First-principles data

Calculations on a free-standing (001) film of 6 cation layers cut from monoclinic (P21/c) HfO2 (2×1 cell, bare, doped with 1 Ta for Hf and 1 N for O per 53 Å² cell, dopants in the outermost cation layer) with LDA on r2SCAN+rVV10 geometries (remark: not checked against measurements) yield a Ta solution energy with monoclinic TaON as source and monoclinic HfO2 as sink of -0.071 eV per Ta and a change in E_vac(dopant side) − E_vac(far side) due to doping of -0.39 eV.